First-principles data

Crystal & Space group & Method & Remark & Result & measured \\
\hline
LaPrH2Cl4 & P-6m2 & r2SCAN+rVV10 shifted to the HSE06 gap & - & static index of refraction (electronic only) 1.93; high-frequency relative permittivity 3.74; real part of the complex refractive index at 589 nm 1.98; optical anisotropy Δn in the long-wavelength limit 0.139; Δn at 589 nm 0.155; reciprocal dispersive power 31 & - \\
LuAlO3 & No. 74 & r2SCAN shifted to the HSE06 gap & - & static index of refraction (electronic only) 1.93; high-frequency relative permittivity 3.73; real part of the complex refractive index at 589 nm 1.95; optical anisotropy Δn in the long-wavelength limit 0.051; Δn at 589 nm 0.053; reciprocal dispersive power 62 & LuAlO3 (Pnma): refractive index = 1.94 (298 K, Ce-activated) \\
AmTaF7 & No. 11 & r2SCAN shifted to the HSE06 gap & - & static index of refraction (electronic only) 2.33; high-frequency relative permittivity 5.41; real part of the complex refractive index at 589 nm 0.73; optical anisotropy Δn in the long-wavelength limit 0.107; Δn at 589 nm 0.396; direct absorption edge (α = 1 μm⁻¹) 1.24 eV & - \\
Ca2BiH & P4/nmm & r2SCAN shifted to the HSE06 gap + spin-orbit coupling & - & static index of refraction (electronic only) 3.04; high-frequency relative permittivity 9.24; real part of the complex refractive index at 589 nm 3.90; optical anisotropy Δn in the long-wavelength limit 0.042; Δn at 589 nm 0.041; direct absorption edge (α = 1 μm⁻¹) 1.50 eV & - \\
Na2ThNpN4 & No. 10 & r2SCAN shifted to the HSE06 gap & - & static index of refraction (electronic only) 2.57; high-frequency relative permittivity 6.60; real part of the complex refractive index at 589 nm 2.82; optical anisotropy Δn in the long-wavelength limit 0.565; Δn at 589 nm 0.706; direct absorption edge (α = 1 μm⁻¹) 2.52 eV & - \\
NaBaTbWO6 & No. 216 & r2SCAN shifted to the HSE06 gap & 4f levels left out & static index of refraction (electronic only) 2.04; high-frequency relative permittivity 4.16; real part of the complex refractive index at 589 nm 2.10; reciprocal dispersive power 24; direct absorption edge (α = 1 μm⁻¹) 4.36 eV; calculated absorption onset relative to the band gap 0.45 eV & - \\
Sn2(SO4)F2·H2O & No. 14 & r2SCAN+rVV10 shifted to the HSE06 gap & - & static index of refraction (electronic only) 1.82; high-frequency relative permittivity 3.30; real part of the complex refractive index at 589 nm 1.86; optical anisotropy Δn in the long-wavelength limit 0.036; Δn at 589 nm 0.042; reciprocal dispersive power 28 & - \\
Sr2YCu3O6 & No. 123 & r2SCAN shifted to the HSE06 gap & - & static index of refraction (electronic only) 2.16; high-frequency relative permittivity 4.69; real part of the complex refractive index at 589 nm 2.28; optical anisotropy Δn in the long-wavelength limit 0.305; Δn at 589 nm 0.405; reciprocal dispersive power 12 & - \\
TlPb2InBr6 & No. 146 & r2SCAN+rVV10 shifted to the HSE06 gap & - & static index of refraction (electronic only) 2.18; high-frequency relative permittivity 4.75; real part of the complex refractive index at 589 nm 2.30; optical anisotropy Δn in the long-wavelength limit 0.071; Δn at 589 nm 0.083; reciprocal dispersive power 12 & - \\
NaTbP2S6 & No. 2 & r2SCAN shifted to the HSE06 gap & - & static index of refraction (electronic only) 2.28; high-frequency relative permittivity 5.22; real part of the complex refractive index at 589 nm 2.39; optical anisotropy Δn in the long-wavelength limit 0.203; Δn at 589 nm 0.225; reciprocal dispersive power 18 & - \\
Sr2OIF & No. 67 & r2SCAN+rVV10 shifted to the HSE06 gap & - & static index of refraction (electronic only) 1.84; high-frequency relative permittivity 3.37; real part of the complex refractive index at 589 nm 1.87; optical anisotropy Δn in the long-wavelength limit 0.064; Δn at 589 nm 0.073; reciprocal dispersive power 30 & - \\
NaBe2(BO3)F2 & No. 5 & r2SCAN shifted to the HSE06 gap & - & static index of refraction (electronic only) 1.45; high-frequency relative permittivity 2.10; real part of the complex refractive index at 589 nm 1.46; optical anisotropy Δn in the long-wavelength limit 0.053; Δn at 589 nm 0.055; reciprocal dispersive power 97 & - \\
Ag2CuFeF7 & C2/c & r2SCAN+U shifted to the HSE06 gap & - & static index of refraction (electronic only) 1.69; high-frequency relative permittivity 2.85; real part of the complex refractive index at 589 nm 1.74; optical anisotropy Δn in the long-wavelength limit 0.087; Δn at 589 nm 0.127; reciprocal dispersive power 13 & - \\
Cs2K4Be2O5 & C2/m & r2SCAN shifted to the HSE06 gap & - & static index of refraction (electronic only) 1.72; high-frequency relative permittivity 2.95; real part of the complex refractive index at 589 nm 1.75; optical anisotropy Δn in the long-wavelength limit 0.027; Δn at 589 nm 0.027; reciprocal dispersive power 33 & - \\
CdNi(SO4)2 & No. 164 & r2SCAN+U shifted to the HSE06 gap & - & static index of refraction (electronic only) 1.70; high-frequency relative permittivity 2.87; real part of the complex refractive index at 589 nm 1.71; optical anisotropy Δn in the long-wavelength limit 0.026; Δn at 589 nm 0.028; reciprocal dispersive power 61 & - \\
KCeTe2 & R-3m & r2SCAN+rVV10 shifted to the HSE06 gap & - & static index of refraction (electronic only) 2.28; high-frequency relative permittivity 5.21; real part of the complex refractive index at 589 nm 2.43; optical anisotropy Δn in the long-wavelength limit 0.135; Δn at 589 nm 0.184; direct absorption edge (α = 1 μm⁻¹) 2.97 eV & - \\
ThBr3Cl & No. 12 & r2SCAN+rVV10 shifted to the HSE06 gap & - & static index of refraction (electronic only) 2.00; high-frequency relative permittivity 4.02; real part of the complex refractive index at 589 nm 2.06; optical anisotropy Δn in the long-wavelength limit 0.044; Δn at 589 nm 0.051; reciprocal dispersive power 24 & - \\
Cs2Pr2ThTe6 & No. 12 & r2SCAN+rVV10 shifted to the HSE06 gap & - & static index of refraction (electronic only) 2.46; high-frequency relative permittivity 6.05; real part of the complex refractive index at 589 nm 2.82; optical anisotropy Δn in the long-wavelength limit 0.201; Δn at 589 nm 0.394; direct absorption edge (α = 1 μm⁻¹) 2.58 eV & - \\
AsBr5Cl6 & No. 2 & r2SCAN+rVV10 shifted to the HSE06 gap & - & static index of refraction (electronic only) 2.23; high-frequency relative permittivity 4.96; real part of the complex refractive index at 589 nm 2.50; optical anisotropy Δn in the long-wavelength limit 0.801; Δn at 589 nm 1.062; direct absorption edge (α = 1 μm⁻¹) 2.15 eV & - \\
NaSb3F10 & No. 173 & r2SCAN shifted to the HSE06 gap & - & static index of refraction (electronic only) 1.62; high-frequency relative permittivity 2.61; real part of the complex refractive index at 589 nm 1.64; optical anisotropy Δn in the long-wavelength limit 0.066; Δn at 589 nm 0.073; reciprocal dispersive power 38 & - \\
C6H16GeI2P2 & P-1 & r2SCAN+rVV10 shifted to the HSE06 gap & - & static index of refraction (electronic only) 1.95; high-frequency relative permittivity 3.82; real part of the complex refractive index at 589 nm 2.03; optical anisotropy Δn in the long-wavelength limit 0.244; Δn at 589 nm 0.327; reciprocal dispersive power 15 & - \\
C2H14B2N2 & No. 14 & r2SCAN+rVV10 shifted to the HSE06 gap & - & static index of refraction (electronic only) 1.54; high-frequency relative permittivity 2.37; real part of the complex refractive index at 589 nm 1.55; optical anisotropy Δn in the long-wavelength limit 0.021; Δn at 589 nm 0.022; reciprocal dispersive power 62 & - \\
Li2USnCl8 & No. 2 & r2SCAN+U shifted to the HSE06 gap & - & static index of refraction (electronic only) 1.79; high-frequency relative permittivity 3.22; real part of the complex refractive index at 589 nm 1.84; optical anisotropy Δn in the long-wavelength limit 0.105; Δn at 589 nm 0.127; reciprocal dispersive power 22 & - \\
MgInPuCl6 & No. 163 & r2SCAN+rVV10 shifted to the HSE06 gap & - & static index of refraction (electronic only) 1.75; high-frequency relative permittivity 3.07; real part of the complex refractive index at 589 nm 1.78; optical anisotropy Δn in the long-wavelength limit 0.024; Δn at 589 nm 0.025; reciprocal dispersive power 33 & - \\
Cs3Mn2Cl2F5 & No. 139 & r2SCAN+U shifted to the HSE06 gap & - & static index of refraction (electronic only) 1.62; high-frequency relative permittivity 2.62; real part of the complex refractive index at 589 nm 1.63; optical anisotropy Δn in the long-wavelength limit 0.014; Δn at 589 nm 0.015; reciprocal dispersive power 59 & - \\
BaAg2Br4 & I-42d & r2SCAN+rVV10 shifted to the HSE06 gap & - & static index of refraction (electronic only) 1.94; high-frequency relative permittivity 3.77; real part of the complex refractive index at 589 nm 1.99; optical anisotropy Δn in the long-wavelength limit 0.033; Δn at 589 nm 0.037; reciprocal dispersive power 26 & - \\
Ti3GeO8 & No. 21 & r2SCAN shifted to the HSE06 gap & - & static index of refraction (electronic only) 2.20; high-frequency relative permittivity 4.83; real part of the complex refractive index at 589 nm 2.28; optical anisotropy Δn in the long-wavelength limit 0.012; Δn at 589 nm 0.010; reciprocal dispersive power 21 & - \\
C11H9Br3Cu2N2O2 & No. 2 & r2SCAN+rVV10 shifted to the HSE06 gap & - & static index of refraction (electronic only) 1.82; high-frequency relative permittivity 3.32; real part of the complex refractive index at 589 nm 1.87; optical anisotropy Δn in the long-wavelength limit 0.234; Δn at 589 nm 0.262; reciprocal dispersive power 22 & - \\
Pr2(I2O6)(IO3)4 & P21/c & r2SCAN shifted to the HSE06 gap & - & static index of refraction (electronic only) 2.00; high-frequency relative permittivity 4.02; real part of the complex refractive index at 589 nm 2.06; optical anisotropy Δn in the long-wavelength limit 0.099; Δn at 589 nm 0.111; reciprocal dispersive power 28 & - \\
NaFeTiTe3 & No. 2 & r2SCAN shifted to the HSE06 gap & - & static index of refraction (electronic only) 3.83; high-frequency relative permittivity 14.7; real part of the complex refractive index at 589 nm 3.54; optical anisotropy Δn in the long-wavelength limit 1.359; Δn at 589 nm 0.775; direct absorption edge (α = 1 μm⁻¹) 0.74 eV & - \\
C12H9Cl4NO2 & No. 2 & r2SCAN+rVV10 shifted to the HSE06 gap & - & static index of refraction (electronic only) 1.83; high-frequency relative permittivity 3.34; real part of the complex refractive index at 589 nm 1.89; optical anisotropy Δn in the long-wavelength limit 0.445; Δn at 589 nm 0.513; reciprocal dispersive power 16 & - \\
C16H6O8Pb2 & No. 12 & r2SCAN+rVV10 shifted to the HSE06 gap & - & static index of refraction (electronic only) 2.00; high-frequency relative permittivity 4.00; real part of the complex refractive index at 589 nm 2.09; optical anisotropy Δn in the long-wavelength limit 0.468; Δn at 589 nm 0.568; reciprocal dispersive power 13 & - \\